Calculated properties

a search for other structures (HSE06, from learned potentials' guesses) predicts that CdSb-type zinc monoarsenide has a relative energy of the lowest competing CSP structure (this crystal = 0) of 0.0 meV per atom.
DFT-HSE06 predicts that cubic langbeinite-type K2Cd2(SO4)3 has a computed bandgap energy of 5.85 eV.
revTPSS gives ThOsSb3 (Pbcm) a V/N of 24.6 Å^3/atom.
DFT-PBEsol gives the (10-12) surface of Y2InThN2 (P63/mmc) a surface formation energy of 1.35 J/m².
DFT-r2SCAN predicts that Co4RuBe20Al4Si (R3m) has a formation energy per atom of -0.33 eV/atom.
DFT-r2SCAN predicts that Hf2ZrGeO8 (I-42m) has a static relative permittivity of 23.3.
DFT-r2SCAN gives Ca2IrNbO6 (P2_1/c) a G of 80 GPa and an elastic modulus of 210 GPa.
DFT-r2SCAN gives YTh3C2As2 (R3m) a V/N of 22.5 Å^3/atom.
r2SCAN+rVV10 predicts that PtSiS (P2_13) (temperature: 300) has a lattice contribution to the c-axis thermal conductivity at room temperature from Boltzmann transport theory at the r2SCAN level of 45.04 W m-1 K-1.
DFT-r2SCAN predicts that the (11-1) facet of MoReSi2 (P2_1) has a surface formation energy of 2.41 J/m².
revTPSS predicts that B2 TaW has a mass density of 18.37 g/cm³ and a N(EF) of 0.76 per eV per atom.
r2SCAN's bands fitted to HSE06's (with spin-orbit coupling) gives CdSb2 (Pna21) a band gap used in the calculation (HSE06 with spin-orbit coupling) of 1.18 eV.